LaMgNiGa₂ (Imm2, orthorhombic)
functional: r²SCAN
shortest Ni–Ga bond length: 2.36 Å
shortest Mg–Ni bond length: 2.54 Å
shortest La–Ga bond length: 3.21 Å

CaPdSn2 (Cmcm)
functional: r²SCAN
shortest Pd–Sn bond length: 2.78 Å
shortest Ca–Pd bond length: 3.07 Å

LiI (P63/mmc)
functional: r2SCAN+rVV10
shortest Li–I bond length: 2.98 Å

CaYPtGa (Amm2, orthorhombic)
functional: r²SCAN
shortest Pt–Ga bond length: 2.63 Å
shortest Y–Pt bond length: 2.96 Å
shortest Ca–Ga bond length: 3.03 Å

Na₂InAsTe₄ (P2/m, monoclinic)
functional: r2SCAN+rVV10
shortest As–Te bond length: 2.92 Å
shortest In–Te bond length: 2.97 Å
shortest Na–Te bond length: 3.18 Å

Ni₂ZnAl (P4/mmm, tetragonal)
functional: r²SCAN
shortest Ni–Al bond length: 2.47 Å
shortest Ni–Zn bond length: 2.47 Å

SrLaAsS (R3m, rhombohedral)
functional: r2SCAN+rVV10
shortest La–As bond length: 2.99 Å
shortest La–S bond length: 3.04 Å
shortest Sr–S bond length: 3.09 Å

MnPt₆Sb (P4/mmm, tetragonal)
functional: r²SCAN
shortest Mn–Pt bond length: 2.77 Å
Pt–Pt nearest-neighbor distance: 2.77 Å
shortest Pt–Sb bond length: 2.81 Å

Mg2RuZn3 (R-3m)
functional: r²SCAN
Zn–Zn nearest-neighbor distance: 2.53 Å
shortest Ru–Zn bond length: 2.58 Å
shortest Mg–Zn bond length: 2.93 Å

TiRh₂Cd (P4/mmm, tetragonal)
functional: r²SCAN
shortest Ti–Rh bond length: 2.62 Å
shortest Rh–Cd bond length: 2.82 Å

Sc₃NbMn₈ (P1, triclinic)
functional: r²SCAN
Mn–Mn nearest-neighbor distance: 2.49 Å
shortest Nb–Mn bond length: 2.88 Å
shortest Sc–Mn bond length: 2.93 Å

NiNF (P-3m1, trigonal)
functional: r2SCAN+rVV10
N–N nearest-neighbor distance: 1.25 Å
shortest Ni–N bond length: 1.99 Å
shortest Ni–F bond length: 2.02 Å

Ho₃Co₂Ge₃ (Cmcm, orthorhombic)
functional: r²SCAN
shortest Co–Ge bond length: 2.37 Å
shortest Ho–Ge bond length: 2.89 Å

La₃Mg₂Pd₃In (Amm2, orthorhombic)
functional: r²SCAN
shortest Mg–Pd bond length: 2.74 Å
shortest Pd–In bond length: 2.82 Å
shortest La–Pd bond length: 3.11 Å

Sr₂Mg₅Au₃ (Cmc2₁, orthorhombic)
functional: r²SCAN
shortest Mg–Au bond length: 2.76 Å
shortest Sr–Au bond length: 3.07 Å

CaSc₂Zr₃N₆ (C2/m, monoclinic)
functional: r²SCAN
shortest Zr–N bond length: 2.21 Å
shortest Sc–N bond length: 2.28 Å
shortest Ca–N bond length: 2.39 Å

Rb2AgGaF6 (Fm-3m)
functional: r²SCAN
shortest Ga–F bond length: 1.90 Å
shortest Ag–F bond length: 2.40 Å
shortest Rb–F bond length: 3.05 Å

ZrNb₃O₆ (R-3, rhombohedral)
functional: r²SCAN
shortest Zr–O bond length: 2.02 Å
shortest Nb–O bond length: 2.04 Å

Hf₂PN (P6₃/mmc, hexagonal)
functional: r²SCAN
shortest Hf–N bond length: 2.29 Å
shortest Hf–P bond length: 2.61 Å

SrNiAl₄Si₂ (P4/mmm, tetragonal)
functional: r²SCAN
Si–Si nearest-neighbor distance: 2.39 Å
shortest Ni–Al bond length: 2.46 Å
shortest Sr–Si bond length: 3.18 Å

AgCr₂S₄ (C2/m, monoclinic)
functional: r²SCAN
shortest Cr–S bond length: 2.36 Å
shortest Ag–S bond length: 2.59 Å

Y₄IrAg₃ (R-3m, rhombohedral)
functional: r²SCAN
shortest Y–Ir bond length: 2.91 Å
shortest Y–Ag bond length: 3.01 Å

Cs₂Ag₂PuTe₄ (C2/m, monoclinic)
functional: r2SCAN+rVV10
shortest Ag–Te bond length: 2.81 Å
shortest Pu–Te bond length: 3.07 Å
shortest Cs–Te bond length: 3.78 Å

Sr₉H₁₄O₂ (P-3, trigonal)
functional: r²SCAN
shortest Sr–O bond length: 2.32 Å
shortest Sr–H bond length: 2.53 Å

C₁₂H₁₅NO₅ (P2₁, monoclinic)
functional: r2SCAN+rVV10
shortest H–O bond length: 0.98 Å
shortest C–H bond length: 1.07 Å
shortest C–O bond length: 1.24 Å
shortest C–N bond length: 1.35 Å

CaHfSb (P4/nmm, tetragonal)
functional: r2SCAN+rVV10
shortest Hf–Sb bond length: 3.04 Å
shortest Ca–Sb bond length: 3.14 Å

LaNiRhSnAs (P4/nmm, tetragonal)
functional: r²SCAN
shortest Ni–As bond length: 2.40 Å
shortest Ni–Sn bond length: 2.60 Å
shortest Rh–Sn bond length: 2.63 Å
shortest La–As bond length: 3.19 Å

Rb₆Sn₅I₆F₁₀ (C2/m, monoclinic)
functional: r2SCAN+rVV10
shortest Sn–F bond length: 2.06 Å
shortest Rb–F bond length: 2.74 Å
shortest Sn–I bond length: 3.14 Å

PO₂ (P2₁/m, monoclinic)
functional: r2SCAN+rVV10
shortest P–O bond length: 1.50 Å

K₃CrPu₂Te₆ (C2/m, monoclinic)
functional: r2SCAN+rVV10
shortest Cr–Te bond length: 2.85 Å
shortest Pu–Te bond length: 3.12 Å
shortest K–Te bond length: 3.43 Å

sanguite (potassium copper trichloride) (P2₁/c, monoclinic)
functional: r2SCAN+U+rVV10
shortest Cu–Cl bond length: 2.23 Å
shortest K–Cl bond length: 3.12 Å

SrBi₂Mo₄O₁₆ (C2/c, monoclinic)
functional: r²SCAN
shortest Mo–O bond length: 1.71 Å
shortest Bi–O bond length: 2.27 Å
shortest Sr–O bond length: 2.60 Å